Calculated properties

1. reaction N2H4* → 2 NH2* on Ir(111) precovered with 1.9 (MeCp) per nm², slab cell with a surface area of 1.61 nm²: RPBE//rev-vdW-DF2 (remark: not checked against measurements) reaction energy with each species adsorbed separately -0.82 eV
2. a-InGaZnO₄ model prepared by cooling at 3 K/ps, O atom (bonded to 1 In and 2 Ga at 1.83 to 2.16 Å) (the higher in coupling of 2 such), pristine, quenched model 1: HSE06 on r²SCAN geometries (remark: such values missed their lab check; a learned potential made the glass) C_Q (e²qQ/h) of ¹⁷O 4.59 MHz
3. Gd-doped wurtzite Al₀.₇₅Sc₀.₂₅N with Gd on 2.08% of cation sites, unstressed, one Al₃₅Sc₁₂GdN₄₈ SQS, +P to −P along the lowest unconstrained path located, 48 f.u. switched: r²SCAN+rVV10 (remark: not checked against measurements) barrier height for polarization switching 74.8 meV per formula unit
4. tetragonal rutile SnO₂, Mg(Sn), charge -2, atom: Sn with 6 O at 2.01 to 2.11 Å, 3.1 Å from the defect: HSE06 ΔSCF on r²SCAN geometries (remark: such values missed their lab check, which had only other elements) Sn 3d core-electron binding energy shift (ΔCEBE) relative to the pristine lattice -0.96 eV
5. reaction of gaseous Mo(C₆H₆)₂ with 2 SiH₃N(CH₃)₂(g) to give solid MoSi₂, 2 C₆H₆(g), 2 CH₃NCH₂(g) and 4 H₂(g): rev-vdW-DF2 (remark: this method missed its lab check, putting depositions too far uphill) reaction energy (electronic) -0.34 eV, ΔG at 200 °C with each gas at 1 bar -3.80 eV, ΔG at 300 °C with each gas at 1 bar -4.42 eV, ΔG at 400 °C with each gas at 1 bar -5.05 eV
6. Si in Fd-3m, ordered alloy with Ge on 1 of 16 Si sites, neutral Si15Ge cell of symmetry F-43m, in shear on (111) along [11-2], other stresses relaxed: DFT-r2SCAN Cauchy shear stress τ under 21% shear deformation 8.05 GPa, Cauchy shear stress τ under 24.5% shear deformation 8.48 GPa, Cauchy shear stress τ under 28% shear deformation 8.83 GPa, Cauchy shear stress τ under 31.5% shear deformation 9.05 GPa, Cauchy shear stress τ under 33.2% shear deformation 9.07 GPa, Cauchy shear stress τ under 34.1% shear deformation 9.04 GPa
7. clean (001) surface of monoclinic HfO₂, ordered monolayer of the amine C6H7N (R-NH2 → RNH2*, R = phenyl), grafting density 3.79 molecules/nm², 2 per simulation cell: r²SCAN+rVV10 on rev-vdW-DF2 geometries (remark: not checked against measurements) per-molecule reaction energy ΔEr (from the uncoated surface and gaseous reactant, ΔEr < 0 favorable) -1.84 eV
8. Ru(0001) (clean surface), reaction Hf(NMe2)4 → C8H23HfN4* + H* (by C-H scission; Hf(NMe2)4 = tetrakis(dimethylamido)hafnium) at a full inhibitor layer of methanesulfonic acid (bound by MeSO3H → CH3SO3* + ½ H2; 5.7 per nm²), 1.57 nm² supercell, gas pressure 10 Pa: transition-state theory on optB88-vdW//r²SCAN+rVV10 (remark: not checked against measurements; an inhibitor lifts off the surface, over an unknown barrier; includes a rearrangement of the surface; the inhibitors move aside, over an unknown barrier; with estimated vibrations) Arrhenius parameter Ea for the rate constant from the adsorbed state at 250 °C 0.48 eV, common logarithm of the forward reaction rate coefficient (per second, from the adsorbed state) at 250 °C 4.0, log10 γ (γ = reaction probability per collision) at 250 °C -7.9
9. Ni at the Cu(111)/TiN(111) coincidence interface with Ti-terminated TiN, 1 solute per 0.66 nm², 4:3 surface unit cell match, twist angle 30°, TiN strain -2.4% and -2.4%: DFT-r2SCAN (remark: not checked against measurements; an idealized interface, with no sites tried inside the TiN) lowest segregation energy, referenced to a substitutional site in bulk Cu (negative values favour segregation) -0.24 eV
10. EI fragmentation Co(SiCl₃)(CO)₄ + e⁻ → [CO]⁺ + Co(SiCl₃)(CO)₃ + 2e⁻ (gas phase): ωB97M-V//ωB97X-D3(BJ) (remark: not checked against measurements; the double hybrid and the other functionals disagree) thermochemical onset at 0 K 15.62 eV
11. Ni in place of one Rh atom in the top plane of the Rh(100) surface: rev-vdW-DF2 (remark: run without spin, though it may be magnetic) Δz of Ni from the topmost clean-surface atoms (positive outward) -0.11 Å, deviation of the nickel atom from the regular lattice position 0.11 Å, minimum Ni–Rh interatomic distance 2.56 Å, net Bader charge of Ni 0.12 e, maximum host-atom displacement Δr_max 0.02 Å
12. reaction SF₂Br(g) + e⁻ → SFBr(g) + F⁻(g): r²SCAN-D4//ωB97X-D3(BJ) (remark: not checked against measurements) thermochemical onset at 0 K -0.80 eV
13. cubic MgO (110) slab model (rock salt, Fm-3m, 10 cation layers, no substrate), 2×2 surface unit cell, area 50 Å², HCl adsorbed on both sides, 2 on each: one-shot HSE06 on r²SCAN+rVV10 orbitals and geometries (remark: not checked against measurements; sensitive to the arrangement of H) ionization potential change ΔI compared with the bare slab (bulk valence band top to vacuum level, both faces averaged) 2.17 eV
14. La-doped wurtzite Al₀.₇₅Sc₀.₂₅N with La on 8.33% of cation sites, single-domain (0001) epitaxial film, +3% biaxial strain, alloy modeled by one Al₃₂Sc₁₂La₄N₄₈ SQS: DFT (LDA) (remark: not checked against measurements) elastic modulus C11 244 GPa, elastic modulus C12 125 GPa, elastic modulus C13 128 GPa, elastic modulus C33 159 GPa, elastic modulus C44 96 GPa
15. am-Ga₂O₃, O atom (bonded to 3 Ga; 3.14 Å from the defect) at an O vacancy (charge +2; the missing O was bonded to 4 Ga; nearest metals Ga at 1.9 Å, Ga at 2.1 Å, Ga at 2.4 Å, Ga at 2.6 Å and Ga at 3.1 Å): LAK on r²SCAN geometries (remark: such values missed their lab check; a learned potential made the glass) C_Q (e²qQ/h) of ¹⁷O 5.01 MHz
16. α-cristobalite SiO₂(101) at a surface fluorine density of 4.9 nm⁻², etch step (*O)2SiF2 + HF(g) + H2O(g) → (*O)SiF3 + *OH + H2O(g) (HF breaking the Si-O back bond, with H2O as the proton's relay; once the site has reacted with 1 HF), 1.63 nm² slab cell: HSE06-D3(BJ)//r²SCAN+rVV10 (remark: not checked against measurements; a better way to the gas may need less) desorption energy (E_des) of the gas-phase product 0.45 eV
17. Pt(110) substrate with a pseudomorphic Pd coating: DFT-PBEsol (remark: the same calculation in r2SCAN+rVV10 missed its lab check on wetting) formation energy per atom of monolayer 1 relative to the unstrained bulk metal (negative = wetting) -0.30 eV, formation energy per atom of monolayer 2 relative to the unstrained bulk metal 0.03 eV, formation energy per atom of monolayer 3 relative to the unstrained bulk metal 0.03 eV, γ(1 ML/substrate) − γ(bare substrate), with μ_metal = E_bulk -0.44 J/m², −E_ads per atom for the first monolayer, relative to free atoms (positive = bound) 4.74 eV, energy cost per atom of placing the first monolayer in the second layer, with the substrate's top layer above it 0.27 eV
18. amorphous 2:3:1 indium-gallium-zinc oxide, O atom (bonded to 1 In and 2 Ga; to 2 In and 1 Ga without the defect; 3.11 Å from the defect) at an O vacancy holding one H (charge +1; as H on metal; the missing O was bonded to 1 In, 2 Ga and 1 Zn; nearest metals Ga at 2.0 Å, Ga at 2.2 Å, Zn at 2.2 Å, In at 2.6 Å and Ga at 2.9 Å): DFT-r2SCAN (remark: not checked against measurements; a learned potential made the glass; includes a lasting rearrangement of the glass; without the cell's charged background, about 0.2 eV higher per unit of positive charge; with the core hole its sign may differ) ΔEB(O 1s, initial state) with respect to the pristine-film O average 0.27 eV, initial-state O 1s core-level binding energy shift relative to the same atom in the defect-free structure 0.55 eV
19. gas-phase electron-impact dissociative ionization e + CH₂CN → CHCN⁺ + H + 2e, parent molecule: cyanomethyl radical: B2GP-PLYP-D3(BJ)//ωB97X-D3(BJ) (remark: not checked against measurements; spin-contaminated) thermochemical onset at 0 K 15.12 eV
20. gaseous MoCp2(NH2)2⁻, anion of: diamidobis(cyclopentadienyl)molybdenum: ωB97M-V//ωB97X-D3(BJ) (remark: a ground state's spin is unsure) ground-state 2S + 1 value 2
21. gaseous In(OMe)⁻, doublet, anion of: methoxoindium: ωB97X-D3(BJ) (remark: more diffuse functions might bind the anion more) net atomic charge of indium in the Hirshfeld scheme -0.44 e, Hirshfeld charge of the OMe group -0.56 e, Hirshfeld spin on In 0.92, OCH3 group spin population (Hirshfeld) 0.08
22. (Sc, Ta) co-doped monoclinic ZrO₂ (P21/c) with 3.12% Sc and 3.12% Ta on the cation sites, σ = 0, single SQS configuration, Zr₃₀ScTaO₆₄: DFT-r2SCAN (remark: not checked against measurements) short lattice constant of the pseudocubic cell 5.146 Å, bpc (apc ≤ bpc ≤ cpc) 5.217 Å, longest edge of the pseudocubic cell 5.324 Å
23. amorphous 2:1:1 indium-gallium-zinc oxide, O atom (bonded to 3 In and 1 Ga; 2.74 Å from the defect) at an O vacancy holding two H (charge 0; as two H on metals; the missing O was bonded to 3 In and 1 Zn; nearest metals In at 2.0 Å, In at 2.2 Å, In at 2.3 Å, Zn at 3.1 Å and Ga at 3.6 Å): DFT-r2SCAN (remark: such values missed their lab check; a learned potential made the glass) C_Q (e²qQ/h) of ¹⁷O 2.48 MHz, quadrupolar asymmetry 0.60
24. tantalum-doped TiO₂ (anatase) with titanium vacancies (Ti sites per 12 f.u.: 4 substituted, 1 empty), lowest-energy config. found, stress = 0, SG P1, ideal anatase axes, a ≤ b, single domain, const. strain, T = 0 K: DFT (LDA) (remark: the same calculation in r2SCAN+rVV10 missed its lab check) large-signal εr (E ∥ b, ±1 MV/cm) 50.2, induced polarization along b at 1 MV/cm (stiffer sense) 4.27 μC/cm2, stored energy density U under an electric field of 1 MV/cm in the less polarizable sense along b 2.11 J/cm³, electric-field-induced polarisation under 1 MV/cm in the more polarisable sense of the b axis 4.44 μC/cm2, energy storage density at 1 MV/cm along b, in the softer direction 2.21 J/cm³